Calculated properties

transition-state theory on RPBE//r2SCAN+rVV10 run on (101) α-cristobalite SiO2 bearing 4.9 CH3 groups bonded to Si per nm², etch step (*O)3Si(CH3) + HF(g) + NH3(g) → (*O)3SiF + CH4(g) + NH3(g) (HF replacing CH3, with NH3 as the proton's relay), A_cell = 1.63 nm² (remark: r2SCAN+rVV10 missed its lab check on barriers) finished: log10 of the rate constant of crossing the barrier in s⁻¹ (from the adsorbed state, 25 °C) = -16.8
r2SCAN ΔSCF on HSE06 geometries run on HfO2 on Si(001), Hf atom (bonded to 7 O at 2.04 to 2.36 Å; 3.1 Å from the defect's centre; 3.0 Å into the amorphous HfO2 from the interface) at an O vacancy with added 2 H (charge 0; at the interface) in a stack (remark: atoms' shifts narrowly missed their lab check; one small model of the interface; the frozen core made Hf's shifts 21% too large in test molecules) finished: core-level Hf 4f binding-energy shift (relative to the same atom without the defect) = -0.11 eV
r2SCAN on HSE06 geometries run on HfSiO4 (space group I41/amd), vanadium (V, which isn't a vacancy) on Hf's site, charge -2, spin 3/2, about C2v symmetry, nucleus: Si with 4 O at 1.61 to 1.63 Å, 2.73 Å from the atom with the most spin finished: net spin on the atom (in its Voronoi cell) = 0.001 electrons
HSE run on Si_C substitutional defect near the nitrided SiO2/4H-SiC(11-20) interface, at a depth of 2.1 Å in the 4H-SiC from interface 2, site bound to 4 Si (remark: one site in one model; this method missed its lab check) finished: transition level above valence band of 4H-SiC (+2/+1) = 0.00 eV, transition level below conduction band of 4H-SiC (+2/+1) = 3.13 eV, transition level above valence band of amorphous SiO2 (+2/+1) = 2.60 eV, transition level below conduction band of amorphous SiO2 (+2/+1) = 4.87 eV, transition level above valence band of 4H-SiC (+1/0) = 0.28 eV, transition level below conduction band of 4H-SiC (+1/0) = 2.85 eV
r2SCAN+rVV10 run on pristine Ti(0001), surface Ti atom (bonded to 9 Ti, and to N and C of the adsorbate; 0.3 Å above the adsorbate-free surface's top heavy atom) beside reacted SiMe3(NMe2) (split into C5H14NSi (on Ti) and H (on Ti)), surface concentration Γ = 0.84 nm⁻² (remark: other products may be lower) finished: shortest bond length Ti-Ti = 2.86 Å, longest bond length Ti-Ti = 3.01 Å, bond length Ti-N (to the adsorbate) = 2.17 Å, bond length Ti-C (to the adsorbate) = 2.33 Å
LAK ΔSCF on r2SCAN geometries run on Ga2O3 (amorphous), Ga atom (neighbours O at 1.84, 1.89, 1.91, 1.94 and 2.12 Å; nearest metal Ga at 2.84 Å; 1.95 Å from the defect) at an O vacancy (charge +2; the missing O was bonded to 3 Ga; nearest metals Ga at 1.9 Å, Ga at 1.9 Å, Ga at 2.0 Å, Ga at 3.1 Å and Ga at 3.2 Å) (remark: not checked against measurements; a learned potential made the glass; without the cell's charged background, about 0.2 eV higher per unit of positive charge) finished: core-level Ga 2p binding-energy shift (relative to its element's mean in the defect-free film) = 0.38 eV
r2SCAN+rVV10 on rev-vdW-DF2 geometries run on bare AlN(10-10), ordered monolayer of the carboxylic acid C13H10O2 (R-COOH → RCOO* + H*, R = biphenyl-4-yl, H* on a surface anion), 3.24 molecules per nm², 1 per cell (remark: not checked against measurements) finished: reaction energy per molecule (from the uncoated surface and the gas, negative if favourable) = -5.57 eV
HSE run on m-HfO2, pair made of substitutional carbon on the oxygen site and substitutional magnesium on the hafnium site, charge +1, spin 1/2, on the O site with 3 Hf at a mean 2.08 Å, about C1 symmetry, nucleus: Hf with 7 O at 2.01 to 2.27 Å and 1 C at 2.66 Å, 2.66 Å from the atom with the most spin finished: net spin on the atom (in its Voronoi cell) = 0.005 electrons, net s spin on the atom (in its PAW sphere) = 0.001 electrons, net d spin on the atom (in its PAW sphere) = 0.003 electrons
HSE06 on r2SCAN+rVV10 geometries run on Hf0.5Zr0.5O2 in space group Pca2₁ (No. 29), (101) thin film, +1% epitaxial strain, one Hf16Zr16O64 SQS supercell, lowest unconstrained path found for ferroelectric switching of 32 f.u. finished: computed band gap (at the transition state) = 6.0 eV
r2SCAN with HSE06 band edges run on rhombohedral NbLiO3 (space group R3c), substitutional strontium on the niobium site finished: highest stable charge = 3 e, lowest stable charge = -3 e
HSE06 ΔSCF on r2SCAN+rVV10 geometries run on hydroxylated wurtzite ZnO(10-10), with 3.0 terminal OH, 3.0 bridging OH and 3.0 H2O per nm², C atom (in C5H7O2; bonded to 3 H and C; one of 2 alike) of reacted acetylacetone (enol) (split into C5H7O2 (on Zn) and H (on O)), coverage 0.75 per nm² (remark: other products may be lower) finished: core-level C 1s binding energy (from the vacuum level of the adsorbate-free surface, calibrated to one measured line) = 290.11 eV
RPBE//rev-vdW-DF2 run on CHC(O)CHCC(ads) → CCCHC(C)O(ads) + H(ads) on the Rh(100) surface (remark: not checked against measurements) finished: reaction energy (each species adsorbed separately) = -0.15 eV
DD-r2SCAN run on Si, pair made of a substitutional platinum atom and the lithium interstitial, μ_tot(q = 0) = 1 μB, μ_tot(q = -1) = 2 μB (remark: the spin is unsure; such values missed their lab check) finished: vertical emission energy if radiative (electron capture at charge 0) = 0.18 eV, vertical photoionization energy (electron release from charge -1) = 0.38 eV, vertical emission energy if radiative (hole capture at charge -1) = 0.77 eV, vertical photoionization energy (hole release from charge 0) = 0.97 eV
vdW-DF2 run on OH on F-terminated TiN(111), with a full F layer occupying the next N layer's sites, non-dissociative adsorption, θ = 1.08 nm⁻² (remark: not checked against measurements; an idealized termination; at best metastable, as a reacted form is lower in r2SCAN+rVV10; a bond of the surface opens) finished: adsorption energy (negative if bound) = -3.04 eV
r2SCAN on r2SCAN+rVV10 geometries run on OH/H-terminated Si0.5Ge0.5(100) (OH on Si and H on Ge of each dimer, alternating sides along the row), surface O atom (bonded to Si, and to Ti of the adsorbate; level with the adsorbate-free surface's top heavy atom) beside the adsorbed product of the step O-H* + Ti(NMe2)4 → O-Ti(NMe2)3* + HNMe2, surface concentration Γ = 0.82 nm⁻² (remark: one random arrangement of the alloy; the product may have lower forms) finished: Bader charge of O (ground state) = -1.48 e, Bader charge of O (with the core hole, counting its charge) = -0.88 e
HSE06 + a hydrogenic model with r2SCAN's band mass run on cubic CdS (space group F-43m), substitutional bismuth on the cadmium site (remark: spin-orbit coupling matters here, and is left out) finished: transition level above valence band (+1/0) = 2.08 eV, transition level below conduction band (+1/0) = 0.03 eV
RPBE//r2SCAN+rVV10 run on β-Si3N4(0001) (θ_F = 6.0 nm⁻², θ_NH = 6.0 nm⁻²), ligand transfer F* + AlCl2(CH3) → Cl* + AlFCl(CH3), which hands Cl to a top Si atom (originally bonded to 3 N and 1 F), 1.50 nm² slab cell (remark: r2SCAN+rVV10 missed its lab check on barriers; a higher saddle may lie on the way; a lower path may exist) finished: activation barrier (from the adsorbed state) = 1.59 eV, transition-state energy (relative to the separated reactants) = 1.60 eV, reverse barrier (from the adsorbed products) = 1.14 eV
RPBE//rev-vdW-DF2 run on reaction Cu(acac)2* → Cu(acac)* + acac* on Al-terminated θ-CuAl2(001) precovered with 1.6 acac per nm², 1.83 nm² cell, acac: acetylacetonate (remark: the saddle has no imaginary mode on a rigid slab; the surface itself rearranges; the layer rearranges into a higher form than its reference, and a lower one may exist; the saddle is mainly another motion than the bond's breaking; the top lies below the separated reactants or products) finished: energy of the transition state relative to the gas-phase reactant = -0.75 eV
r2SCAN+rVV10//rev-vdW-DF2 run on the reaction MoOF4* → MoF4* + O* on Mo(110) precovered with 10.7 Si per nm², 1.12 nm² cell (remark: the same calculation in rev-vdW-DF2 missed its lab check on clean surfaces' barriers; the path may rise further; only an estimate, as no saddle converged; further bonds break past the saddle) finished: activation barrier from the adsorbed reactant = 0.30 eV, energy of the transition state relative to the gas-phase reactant = -0.91 eV
PBE0-D3(BJ)/SMD//B3LYP-D4 with no outer waters run on aqueous complexation of [Zn(H2O)6]²⁺ by C4H13N3 yielding [Zn(C4H13N3)(H2O)3]²⁺ + 3 H2O, ligand, in any protonation state: diethylenetriamine (remark: the same calculation in ωB97M-V/SMD missed its lab check; the method's mean absolute error on like measurements is 10.0 log units) finished: log10 of the binding constant at 25 °C = 19.4
ωB97X-D3(BJ) run on the reactant complex of the gas-phase protolysis GeH2(OH)2 + H2O → GeH(OH)3 + H2, singlet finished: entropy at 298 K and 1 bar relative to the separated reactants = -124.0 J/(mol K), total Hirshfeld charge on the first reactant's atoms = -0.01 e
G0W0@ωB97X-D3(BJ)//ωB97X-D3(BJ) run on gaseous WHF4, name: tetrafluorohydridotungsten (remark: not checked against measurements) finished: binding energy of occupied level 7 (counted from the highest, with levels of like energy grouped) = 15.5 eV, binding energy of occupied level 8 (counted from the highest, with levels of like energy grouped) = 15.9 eV, binding energy of occupied level 9 (counted from the highest, with levels of like energy grouped) = 16.8 eV, binding energy of occupied level 10 (counted from the highest, with levels of like energy grouped) = 17.2 eV, binding energy of occupied level 11 (counted from the highest, with levels of like energy grouped) = 17.6 eV, binding energy of occupied level 12 (counted from the highest, with levels of like energy grouped) = 17.9 eV
rev-vdW-DF2 run on bare Ru(0001) surface, band of the C-H stretch of CH bonded to two C and two Ru (one mode per cell) at the reacting site after the step RuCp2 → Ru(C5H5)* + C5H5*, 1.0 nm² per periodic cell (remark: such values missed their lab check in r2SCAN+rVV10; the product may have lower forms) finished: harmonic wavenumber = 3045 cm-1
LAK ΔSCF on r2SCAN geometries run on amorphous Ga-Zn oxide (Ga:Zn = 1:5), O atom (of a hydroxyl; neighbours Zn at 2.02 Å (which has 4 O), Zn at 2.06 Å (4 O), Zn at 2.07 Å (2 O); H at 1.017 Å; 1.02 Å from the defect) at interstitial H (charge -1; as a hydroxyl; nearest metals Zn at 2.5 Å, Zn at 2.5 Å, Zn at 2.6 Å, Zn at 2.6 Å and Zn at 2.9 Å) (remark: a learned potential made the glass; it may ionize in a larger cell; metals trap two of the electrons, and in HSE06 such forms are almost never as stable as charge +1; includes a lasting rearrangement of the glass; without the cell's charged background, about 0.2 eV higher per unit of positive charge) finished: core-level O 1s binding-energy shift (relative to its element's mean in the defect-free film) = 0.76 eV
PBEsol on HSE06 geometries run on amorphous HfO2 on an amorphous In2O3 substrate, interstitial H (charge +1; 2.1 Å into the amorphous In2O3 from the interface; nearest its centre are H at 0.0 Å, O at 1.0 Å and O at 2.0 Å) in a stack (remark: atoms' shifts narrowly missed their lab check; one small model of the interface) finished: initial-state In 3d binding-energy shift caused by the defect (one atom 3.3 Å from the defect's centre) = 0.18 eV, initial-state O 1s binding-energy shift caused by the defect (one atom 3.4 Å from the defect's centre, the lower in value of 2 sorts there) = 0.03 eV, initial-state O 1s binding-energy shift caused by the defect (one atom 3.4 Å from the defect's centre, the higher in value of 2 sorts there) = 0.13 eV, initial-state O 1s binding-energy shift caused by the defect (one atom 3.7 Å from the defect's centre) = 0.32 eV
HSE06 ΔSCF on r2SCAN+rVV10 geometries run on OH-terminated m-ZrO2(-111) (4.5 bridging OH nm⁻²), B atom (in BCl2; bonded to 2 Cl, and to 2 O of the surface) of the adsorbed product of the step O-H* + BCl3 → O-BCl2* + HCl, surface concentration Γ = 0.75 nm⁻² (remark: not checked against measurements; the product may have lower forms) finished: core-level B 1s binding-energy shift (relative to B bonded to 3 Cl in gaseous BCl3) = -3.10 eV
HSE run on vacancy on the Ga site near the interface of Al2O3 and As-terminated In0.5Ga0.5As (001), in In0.5Ga0.5As, 2.4 Å off interface 2, lower face (001) of In0.5Ga0.5As terminated by As against Al2O3, bonded to 4 As (remark: one site in one model; one charge is only metastable; the defect moves or rebonds away from this site; not converged with the cell's size; this method missed its lab check; includes rebonding) finished: vertical level above valence band of In0.5Ga0.5As (charge +2 to +1) = 0.93 eV, relaxation energy after the vertical transition (charge +2 to +1) = 1.67 eV, mass-weighted displacement ΔQ between the charge states (+2/+1) = 35.5 amu^½ Å
r2SCAN+rVV10 run on antipolar orthorhombic (Pbca) ZrO2 with Se on 1.56% of the anion sites, no external stress, supercell composition Zr32O63Se finished: mean Bader charge of Zr = 2.68 e, mean Bader charge of O = -1.34 e, mean Bader charge of Se = -1.00 e
HSE run on alpha-Al2O3, pair made of substitutional magnesium on the aluminum site and substitutional zinc on the aluminum site, charge -1, spin 1/2, about C1 symmetry, nucleus: Al with 6 O at 1.86 to 1.97 Å, 1.86 Å from the atom with the most spin (remark: HSE06, which gave the structure, may spread the hole too far; the isotropic part lacks core polarization) finished: isotropic ²⁷Al hyperfine coupling a = -15.3 MHz, axial ²⁷Al hyperfine coupling b (A∥ = a + 2b) = 0.82 MHz
r2SCAN with a full core hole run on non-crystalline In–Ga–Zn oxide with [In]:[Ga]:[Zn] = 3:2:1, O atom (neighbours In at 2.18 Å (which has 5 O), In at 2.26 Å (6 O), In at 2.28 Å (6 O), In at 2.32 Å (5 O); 2.53 Å from the defect) at an O vacancy (charge +2; the missing O was bonded to 4 In; nearest metals In at 2.3 Å, In at 2.4 Å, In at 2.6 Å, In at 2.7 Å and Ga at 3.3 Å) (remark: such values missed their lab check; a learned potential made the glass; the structure isn't a minimum in HSE06) finished: shift of the onset of the O K-edge absorption (relative to the same atom without the defect) = -0.15 eV, shift of the centroid of the O K-edge absorption (relative to the same atom without the defect) = 0.05 eV
rev-vdW-DF2 run on pristine NiAl(110), ordered monolayer of the thiol C12H23F3S (R-SH → RS* + ½ H2, R = 12,12,12-trifluorododecyl), 3.46 molecules/nm², 2 per cell finished: number of gauche bonds in the tails = 0 per cell, mean number of bonds to the surface = 2 per molecule, mean bond length from the molecule's S to the surface's Ni = 2.29 Å, mean bond length from the molecule's S to the surface's Al = 2.37 Å
r2SCAN+rVV10 run on TiO2/SiO2 superlattice (anatase structure, (001) orientation), 2 + 1 cation planes per period, cell relaxed to zero stress, C2/c (remark: not checked against measurements) finished: mean bond length of Ti = 1.931 Å, shortest bond of Ti = 1.882 Å, effective coordination number of Ti = 5.8, largest displacement of Ti from its ideal site = 0.26 Å, mean bond length of Si = 1.784 Å, shortest bond of Si = 1.722 Å